r²SCAN run on Sn₈PdNi [C222] finished: N(E) within ~0.4 eV of EF = 0.390 states/eV per atom, ΔE_mix vs. Ccce PdSn₄ and Ccce NiSn₄ = -0.474 meV atom⁻¹
r²SCAN run on InAl₂Fe₃Co₆ [Immm] finished: N(E) within ~0.4 eV of EF = 0.491 states/eV per atom, DOS spin polarization near EF = -25.16 %, Voigt–Reuss–Hill shear modulus = 102.2 GPa, Hill-averaged Young's modulus = 258.9 GPa, maximum local spin moment = 2.996 Bohr magnetons, ΔE_mix vs. Fm-3m Co₂FeAl and Fm-3m Co₂FeIn = 14.02 meV atom⁻¹
HSE06 run on RuAsP [P2/m], Sb_As, site fraction 1/8 finished: calculated largest energy gap near the Fermi level = 0.589 eV, calculated energy gap between occupied and unoccupied states = 0.589 eV [observed: undoped RuAsP (phase not stated): optical gap 0.8 eV (298 K, approximate, sintered powder, diffuse reflectance)]
r²SCAN run on Ru3PtNi3Ge4 [P3m1], neutral Ru-on-Ge antisite (8-fold site), 33-atom cell, from the pure elements finished: formation energy = 1.8 eV
TASK run on ReMn₃O₆ (010) [P2₁/c], d_slab = 10.5 Å (remark: not the ground state; doubtful) finished: VBM depth below vacuum = 4.8 eV
PBEsol+DMFT run on Fe7Co2 [P-3m1] finished: largest screened d-shell local moment in the paramagnetic phase = 2.165 Bohr magnetons, maximum short-time (τ = 0) d-shell moment = 2.541 Bohr magnetons
PBEsol run on Hf₄Se, thin (100)-oriented layer, ~8 Å thick, outermost Hf replaced by Zr finished: N(E) within ~0.2 eV of EF = 1.179 states/eV per atom
Stillinger-Weber (force field) run on Zn₆Te₅Se [I222] (remark: doubtful: it relaxed to a cell whose proportions differ from the given one's by over 8%) finished: incompressibility = 84 GPa
r2SCAN+rVV10 run on zinc-blende cadmium(II) selenide (110) [F-43m], d_slab = 10.8 Å (remark: doubtful: it includes the strain energy of another functional's geometry) finished: surface energy per unit area = 0.5 J/m^2
HSE06 run on lithium hexafluorostannate (Li₂SnF₆) [P4₂/mnm], (001) slab, d_slab = 4.6 Å finished: mean nearest-neighbor separation = 1.930 angstrom, film thickness (nucleus to nucleus) = 2.814 angstrom, shortest nearest-neighbor distance = 1.890 angstrom
WC run on Ni2AuIn [P4/mmm], neutral In-on-Au antisite, 32-atom cell, from the pure elements (remark: doubtful: it includes the strain energy of another functional's geometry) finished: formation energy = 0.2 eV
HSE06 run on Cd3ZnSn2O8 [Pm] finished: calculated largest energy gap near the Fermi level = 2.234 eV, calculated energy gap between occupied and unoccupied states = 2.234 eV
r²SCAN run on Sn₅Cu₂AgAu₄ [P3m1], neutral V_Sn (site 4 of 5), supercell size: 36 atoms (remark: doubtful) finished: N(E) within ~0.4 eV of EF = 0.358 states/eV per atom
r²SCAN run on ZnPt₃Ca₂Si₄ [P-4m2] finished: lattice parameter a = 4.163 angstrom, unit-cell edge length c = 10.05 angstrom
HSE06 run on Cd7ZnS8 [Imm2], Tl substituting for Cd (site 3 of 4), 1 in 14 finished: calculated energy gap between occupied and unoccupied states = 0.000 eV
r2SCAN+D3(BJ)-ATM run on RhIr₂W [Amm2] finished: N(E) within ~0.4 eV of EF = 0.591 states/eV per atom
r²SCAN run on In6AlSb7 [P1], neutral Sb vacancy (site 1 of 7), 28-atom cell, from the pure elements finished: formation energy = 2.8 eV
r2SCAN+SOC run on AlRu₆Ti₅ (001) [Immm], d_slab = 6.4 Å finished: N(E) within ~0.2 eV of EF = 0.711 states/eV per atom
HSE06 run on Cu₄Si₂Se₅S [Cm] finished: E_f = -0.4 eV per atom
PBEsol run on Ni₃Pt₄Fe₂ (110) [C2/m], d_slab = 10.2 Å finished: E_vac − EF = 4.9 eV
PET-MAD-S 1.6 (machine-learned potential) run on W₂As₃ [C2/m], Ir_W (8-fold site), site fraction 1/12 finished: substitutional energy = 0.2 eV
rVV10 run on ZnCoZr (10-10) [P-62m], d_slab = 17.6 Å (remark: doubtful: it includes the strain energy of another functional's geometry) finished: surface energy per unit area = 2.1 J/m^2
LDA run on TaNb2W8 [C2/m], (001) surface, 20.6 Å film finished: N(E) within ~0.2 eV of EF = 0.634 states/eV per atom
r²SCAN run on Co3NiCu10 [C2] finished: E_f = 0.1 eV per atom
PBEsol run on Y₂MgO₄ [Imma], Zr_Y (6-fold site), site fraction 1/8 (remark: doubtful) finished: net μ_spin per cell = 0.217 Bohr magnetons, maximum local spin moment = 0.053 Bohr magnetons
HSE06 run on Mg3Pd4Al2 [P-3m1], (11-20) surface, 8.7 Å film (remark: doubtful) finished: N(E) within ~0.2 eV of EF = 0.385 states/eV per atom
LDA run on Al₂In₃N₅ [I-4m2], neutral V_N (site 2 of 3), supercell size: 50 atoms, reference: pure elements (remark: doubtful: it includes the strain energy of another functional's geometry) finished: formation energy = 3.2 eV
HSE06 run on YURh4B4C2 [Cmmm] finished: volume = 12 Å^3/atom
PET-OMAD-S (machine-learned potential) run on ScHfSb [P4/nmm], Mg substituting for Sc, 1 in 8 finished: substitutional energy = 1.1 eV
HSE06+D3(BJ) run on Ta₂PtS₆ [C2/m] finished: calculated energy gap = 0.0 eV
HSE12s run on Zn₅Au (010) [P2₁/m], d_slab = 8.0 Å finished: E_vac − EF = 3.7 eV
r²SCAN run on Al₄GaCu₇ (001) [P-1], d_slab = 19.0 Å finished: mean nearest-neighbor separation = 2.539 angstrom, film thickness (nucleus to nucleus) = 17.26 angstrom, shortest nearest-neighbor distance = 2.488 angstrom